Computed values

rev-vdW-DF2//r2SCAN+rVV10 run on bare amorphous HfO2 surface, reaction [C6H6N]* + Ru(tmm)(CO)3 → [C6H6N]Ru(tmm)(CO)2* + CO (Ru(tmm)(CO)3 = tricarbonyl(trimethylenemethane)ruthenium) at a full inhibitor layer of aniline (bound by aniline → C6H6N* + H*; 1.7 per nm²), 1.19 nm² of surface per supercell (remark: not checked against measurements; an unconfirmed saddle; one patch of a glass that a learned potential made) finished: apparent activation energy relative to the separated reactants = 1.62 eV, reaction barrier from the adsorbed state = 2.26 eV
r2SCAN+rVV10 run on bare TiN(100) surface, reaction Mo(cht)(CO)3 → C10H7MoO3* + H* (by C-H scission, on the surface's metal atoms; Mo(cht)(CO)3 = tricarbonyl(cycloheptatriene)molybdenum) at a full inhibitor layer of trimethoxy(propyl)silane (bound by Si(nPr)(OMe)3 → SiC5H13O2* + CH3O*; 1.7 per nm²), less one molecule per cell,, 1.78 nm² of surface per supercell (remark: not checked against measurements; its electronic state is in doubt) finished: E(adsorbed products) − E(separated reactants) = -1.30 eV